Calculated properties

According to PET-OMat-S (machine-learned potential), Ge2ScSb3Se4Te4 (space group #21) has a formation energy per atom of -0.3 eV per atom.
At the GGA-PBEsol level, a neutral Vac_Te center in LaSbTe (space group #129) (cell size N_atoms = 24) (remark: doubtful) shows an average DOS within approximately ±0.4 eV of the Fermi level of 0.290 states/eV per atom.
According to GGA-PBE, a neutral Vac_O center in β-TaNO (24-atom cell, μi = μi(pure element)) has an E_f of 5.3 eV.
According to revPBE, NiAl4(0 0 1) (space group #87) (slab thickness = 7.7 Å) has a work function φ of 4.1 eV.